DFT results

[DFT (r2SCAN)] Li3Fe4Ir8Si [Pm-3m], (221) surface: surface energy γ = 2.5 J m⁻²
[hybrid DFT (HSE06)] K2CuCrF6 [Fm-3m]: formation energy = -2.7 eV per atom
[DFT (r2SCAN)] Pt₄InSn₃(101̄0) [P6₃/mmc, No. 194]: surface energy γ = 1.0 J m⁻²
[DFT (r2SCAN)] Na₂Si₂O₅ [P2₁/c, No. 14]: density = 2.59 g/cm^3, E_compound − E_competing phases = -11 meV/atom, cohesive energy per atom = 5.58 eV per atom; vs experiment: density = 2.567 g/cm³ (β, X-ray density, X-ray diffraction)
[r2SCAN+rVV10] CuGaGeSiP4 [I-4]: magnetic moment = 0.0 μB per atom
[DFT (r2SCAN)] Sc₃V₆C₈ [P31m, No. 157], point defect Heᵢ: He–host binding energy for a single guest atom = -1.78 eV, relaxation volume Ω_rel of an interstitial helium atom = 4.6 Å³, change in total magnetic moment of the cell on adding one He atom = 0.00 μ_B
[r2SCAN+rVV10] TlMg3In5Te12 [C2]: formation energy = -0.6 eV per atom
[r2SCAN+rVV10] BeCO₃ [P4₁22, No. 91]: mean atomic volume = 10 Å³/atom
[DFT (LDA)] Ta₃V₂Si₃B [P6₃/mcm, No. 193]: density = 10.48 g/cm^3, E_compound − E_competing phases = -33 meV/atom, density of states at the Fermi level = 0.53 per eV per atom
[r2SCAN+rVV10] SrMgTe₂ [P2₁/c, No. 14]: density = 4.38 g/cm^3, E_compound − E_competing phases = 111 meV/atom, cohesive energy per atom = 3.62 eV per atom
[DFT (r2SCAN)] perovskite SrIrO3 [Pnma]: shear modulus G = 64 GPa, Young's modulus E = 172 GPa
[DFT (PBEsol)] Ir₃PtP₂(110) [I4₁md, No. 109]: vacuum work function = 5.2 eV
[hybrid DFT (HSE06)] LiTiSiO4 [P4122]: computed direct gap Eg^dir = 2.91 eV, density = 3.69 g/cm^3, E_compound − E_competing phases = 34 meV/atom
[r2SCAN+U] Ac₂NiO₄ [I4/mmm, No. 139]: magnetic moment = 0.0 μB per atom
[DFT (r2SCAN)] Mo₂₃Rh₄Al₃ [P4/mmm, No. 123]: E_surf for the lowest-energy termination of the most easily formed face = 1.98 J m⁻²
[r2SCAN+rVV10] SrTa₂N₄ [Pnma, No. 62]: density = 9.65 g/cm^3, E_compound − E_competing phases = -50 meV/atom, cohesive energy per atom = 6.80 eV per atom
[HSEsol] Mg₁₇Zn₅Ga₂Se₂₄ [Pm, No. 6]: formation energy = -1.2 eV per atom
[DFT (r2SCAN)] BaCa₃Mg₈N₈ [P3̄m1, No. 164]: high-frequency dielectric constant ε∞ (r2SCAN) = 5.44
[r2SCAN+rVV10] Cr23RuO72 [Pm]: computed electronic band gap = 0.9 eV
[DFT (PBEsol)] Mo₃Ge₂Si₄ [Fmmm, No. 69], compare: mixture: GGA-PBEsol atomic volume = 13.79 Å³/atom, PBEsol formation energy = -0.462 eV per atom
[revTPSS] Ta₃BC₂ [Cmcm, No. 63]: mean atomic volume = 11 Å³/atom
[DFT (r2SCAN)] Sm₃AlS₆ [Cmc2₁, No. 36]: formation energy = -2.1 eV per atom
[r2SCAN+rVV10] K₆Li₃Al₃Sb₂As₄ [Ibam, No. 72]: density = 3.10 g/cm^3, E_compound − E_competing phases = 9 meV/atom, cohesive energy per atom = 2.94 eV per atom
[DFT (r2SCAN)] Bi₂Si₂O₇ [C2/m, No. 12]: magnetic moment = 0.0 μB per atom